Simulation summary

With DFT-PBE, we obtain for a (010)-oriented InGaAlAs3 surface in Imm2, No. 44 (film 6.2 angstroms in thickness) a conduction band minimum below the vacuum level of 4.7 eV.
With DFT-HSE06, we obtain for a (110) film of zinc germanium arsenide (thickness ≈ 8 Å, Bi substituted for the outermost As) a conduction band minimum below the vacuum level of 4.0 eV.
With DFT-PBEsol, we obtain for a (110)-oriented NaLiCl2 surface in P4/mmm, No. 123 (film 8.1 angstroms in thickness) a conduction band minimum below the vacuum level of 1.4 eV.
With DFT (LDA), we obtain for a (100)-oriented θ-alumina surface (film 5.8 angstroms in thickness) a conduction band minimum below the vacuum level of 3.4 eV. Experiment gives Al2O3 (phase not stated) an electron affinity of 1.92 eV.
With DFT-PBE, we obtain for a sheet of PbSiAs2 in R3m, No. 160 (1L nanosheet) (remark: doubtful) a conduction band minimum below the vacuum level of 3.5 eV.
With DFT-PBEsol, we obtain for a (110)-oriented CsCl-type cesium iodide surface (film 9.6 angstroms in thickness) a conduction band minimum below the vacuum level of 1.5 eV. Measurements on CsI (Pm-3m) find an electron affinity of 0.1 eV.
Calculations on a (11-20)-oriented zinc silicon nitride surface in R3m, No. 160 (film 4.6 angstroms in thickness) with HSE06@PBE yield a conduction band minimum below the vacuum level of 4.2 eV.
Calculations on the (100) surface of PbSiGe2 in Pmn21 (8.4 Å film) with DFT-PBE yield a conduction band minimum below the vacuum level of 4.4 eV.
Calculations on a (11-20)-oriented KO3Br surface in R3m, No. 160 (film 11.8 angstroms in thickness) with PBE+D4 yield a conduction band minimum below the vacuum level of 2.7 eV.
With DFT-PBE, we obtain for a (11-20)-oriented wurtzite zinc sulfide surface (film 3.8 angstroms in thickness) a conduction band minimum below the vacuum level of 3.2 eV. Experimentally, ZnS (phase not stated) has an electron affinity of 3.8 eV.
Calculations on a (0001)-oriented Na3As-type sodium phosphide surface (film 4.4 angstroms in thickness) with DFT-PBE yield a conduction band minimum below the vacuum level of 2.1 eV.
Calculations on a (001)-oriented alpha-cristobalite silica surface (film 10.3 angstroms in thickness) with DFT (LDA) yield a conduction band minimum below the vacuum level of 4.5 eV. In the lab, SiO2 (amorphous) shows an electron affinity of 0.9 eV (298 K).
With rSCAN, we obtain for the (001) surface of Li2PtF6 in P42/mnm (4.6 Å film) a conduction band minimum below the vacuum level of 4.4 eV.
With HSE06@PBE, we obtain for the (001) surface of Ta2O5 in C2/m (10.3 Å film) a conduction band minimum below the vacuum level of 3.5 eV. As measured, Ta2O5 (phase not stated) has an electron affinity of 3.3 eV.
Calculations on a (11-20)-oriented silver aluminum sulfide surface in P3m1, No. 156 (film 12.2 angstroms in thickness) with DFT-PBEsol yield a conduction band minimum below the vacuum level of 4.3 eV.
Calculations on phosphorus on the sulfur site (PS) in a sheet of indium monosulfide (12.5% P doping) with DFT-PBEsol yield a conduction band minimum below the vacuum level of 5.9 eV.
With DFT-r2SCAN, we obtain for the (11-20) surface of AlBAs2 in R3m (3.7 Å film) a conduction band minimum below the vacuum level of 3.9 eV.
Calculations on a (010)-oriented NaLiS2 surface in C2/m, No. 12 (film 11.4 angstroms in thickness) with DFT (LDA) yield a conduction band minimum below the vacuum level of 3.8 eV.
With DFT-HSE06, we obtain for a (110)-oriented zinc-blende cadmium selenide surface (film 8.6 angstroms in thickness) a conduction band minimum below the vacuum level of 3.9 eV. In experiments on CdSe (wurtzite, P63mc), the electron affinity is 4.95 eV (300 K).
With DFT-r2SCAN, we obtain for a (010)-oriented Cd2HgSTe2 surface in Imm2, No. 44 (film 8.9 angstroms in thickness) a conduction band minimum below the vacuum level of 4.5 eV.
Calculations on a sheet of HfZrS4 in C2/m (1 layer) with HSE06@PBE yield a conduction band minimum below the vacuum level of 4.8 eV.
With DFT (LDA), we obtain for a sheet of HfZrSeS5 in Pm, No. 6 (1L nanosheet) a conduction band minimum below the vacuum level of 5.1 eV.
With PBE+D3(BJ), we obtain for a sheet of 1T-tin disulfide (5-layer-thick film) a conduction band minimum below the vacuum level of 5.2 eV. In the lab, SnS2 (P-3m1) shows an electron affinity of 4.24 eV.
Calculations on a sheet of hexagonal GaTe in P63/mmc (2 layers) with PBE+D3(BJ) yield a conduction band minimum below the vacuum level of 4.1 eV.